DFT results

one K atom on a free-standing octahedral (1T) HfSe2 monolayer missing one Se atom from the upper face and a nearest Se atom from the lower face, where it lands
functional: r²SCAN+rVV10
Q_B(K): 0.87 e
atomic moment of potassium by Hirshfeld analysis: 0.04 Bohr magnetons
net spin moment: 1 Bohr magnetons
minimum K–Se separation: 3.45 Å
minimum K–Hf separation: 3.83 Å

an extra K atom in amorphous Ta4N5, relaxed from the largest voids, mean over sites
functional: r2SCAN
remark: a learned potential made the glass
Bader charge of K at its equilibrium site: 0.72 e
Bader volume of K at its equilibrium site: 15.2 Å3
magnetic moment of K at rest (not at a saddle point): 0.0 Bohr magnetons
shortest interatomic distance from K after relaxation: 2.50 Å

K atom inserted into amorphous Si4O5N2, charge +1, mean over cells
functional: r2SCAN
remark: a learned potential made the glass
q_Bader(K) at the starting point of migration: 0.90 e
M_tot at the migration IS: 0 Bohr magnetons
first-neighbor distance of K at the starting point of the migration path: 2.71 Å
strain energy of the glass in the initial state of migration: 0.21 eV

α-quartz SiO2, Ge_Si-K_i complex, charge +1, atom: K with 9 O at 2.42 to 3.22 Å, 3 Si at 2.92 to 3.08 Å and 1 Ge at 3.07 Å, part of the defect
functional: r2SCAN
K Bader charge q (ground state): 0.84 e

one K adatom on unsupported graphene with a hexagonal hexavacancy, one whole carbon ring taken out, where it lands
functional: r²SCAN+rVV10
Q_B(K): 0.84 e
atomic moment of potassium by Hirshfeld analysis: 0.02 Bohr magnetons
net spin moment: 1 Bohr magnetons
minimum K–C separation: 2.87 Å

one potassium atom on an unsupported, defect-free monolayer of 1H-MoTe2, where it lands
functional: r²SCAN+rVV10
Q_B(K): 0.88 e
minimum K–Te separation: 3.42 Å

K interstitial in amorphous SiOCN with an H content of 11%, charge +1, mean over cells
functional: r2SCAN
remark: the glass is a bond-switching model
q_Bader(K) at the starting point of migration: 0.91 e
M_tot at the migration IS: 0 Bohr magnetons
first-neighbor distance of K at the starting point of the migration path: 2.68 Å
strain energy of the glass in the initial state of migration: 0.24 eV

K single atom on free-standing 1L 1T-PtSe2 with one V_Pt, where it lands from below
functional: r²SCAN+rVV10
Q_B(K): 0.87 e
atomic moment of potassium by Hirshfeld analysis: 0.01 Bohr magnetons
net spin moment: 1 Bohr magnetons
minimum K–Pt separation: 3.37 Å

interstitial K atom in amorphous hydrogenated silicon nitride, a-SiN:H, containing 20 at.% H, charge +1, mean over cells' lowest sites
functional: r2SCAN
remark: the glass is a bond-switching model; the guest binds to a flaw of the glass in some cells
Q_B(K): 0.83 e
net spin moment: 0 Bohr magnetons